DFT results

r2SCAN predicts that NbIrCo₂ (P4/mmm) (-1.6% biaxial strain in the (110) plane) (remark: without LO-TO splitting) has a top zone-centre optical mode of 254 1/cm.
optB88-vdW gives Li₆S₂Se (I4/mmm) (+1.5% biaxial strain in the (001) plane) a volume per atom of 16.5 Å^3/atom.